DFT results

Ga4 Hg1 In1 Se8 (P-42m, No. 111), +1% biaxial strain parallel to (001), zero out-of-plane strain by HSE06 -> calculated band gap Eg 0.0 eV
C18H14O2Se2 (P-1, No. 2), (010) biaxial strain, ε = -1.5% by DD-r²SCANH (remark: doubtful: the k-mesh, or the interpolation on it, may be too coarse) -> calculated band gap Eg 1.1 eV
ordered W0.5Mo0.5S2 (Pmma, No. 51) by HSE06+D3 -> crystallographic density Dx 6.350 g/cm3, ⟨dNN⟩ 2.384 Å
Ag1 Eu1 F1 Te1 (P4/nmm, No. 129), under uniaxial strain of +3% in the [110] direction, other dimensions fixed by PBEsol -> maximum atom-resolved spin moment 6.648 Bohr magnetons, strain energy Es 4.446 meV atom⁻¹, uniaxial stress (tension positive) 2.434 GPa
Cd3 Se5 Te1 Zn3 (P3m1, No. 156), (0001) biaxial strain, ε = +1.6% by PBEsol -> average volume per atom 27 Å³ per atom
Mg1 Pb1 S1 Se1 (P-6m2, No. 187), (0001) biaxial strain, ε = -0.8% by SCAN -> average volume per atom 23 Å³ per atom
Al1 Ca1 Ir1 Ti1 (P4/nmm, No. 129), (110) biaxial strain, ε = -0.5% by PBEsol -> strain energy Es 0.584 meV atom⁻¹, average in-plane stress (σxx + σyy)/2 (tensile > 0) -0.948 GPa
Co5 Cu1 (P2/m, No. 10), (010) biaxial strain, ε = +1.5% by MEAM (force field) -> strain energy Es 4.391 meV atom⁻¹, average in-plane stress (σxx + σyy)/2 (tensile > 0) 3.863 GPa
ZrCrPt6 (P4/mmm) by SevenNet-l3i5 (machine-learned potential) -> minimum optical phonon frequency ω_min at the Γ point (imaginary modes negative) 69.15 cm^-1
Ca2 O6 Pd1 Zr1 (Fm-3m, No. 225) by TASK -> harmonic average of the effective mass of holes over crystal directions 1.894 m_0
Co1 Ni4 Sr1 (P-6m2, No. 187) by PET-OMat-S (machine-learned potential) -> minimum optical phonon frequency ω_min at the Γ point (imaginary modes negative) 91.26 cm^-1
Ag1 Ge2 P3 (Imm2, No. 44) by r2SCAN -> average volume per atom 21 Å³ per atom
Ag2Cu5 (I4/mmm), started as I4/mmm by BEEF-vdW (remark: doubtful: it includes the strain energy of another functional's geometry) -> formation enthalpy 0.1 eV atom⁻¹
Ag2SiS3 (Cc) by B1WC -> calculated Eg^dir 2.444 eV
Co1 Ni7 (R-3m, No. 166) by HSE06 -> average volume per atom 11 Å³ per atom
As1 B1 Ga1 P1 (Pmm2, No. 25) by HLE16 (remark: doubtful) -> mean high-frequency relative permittivity 9.708, static refractive index n(0) averaged over directions 3.116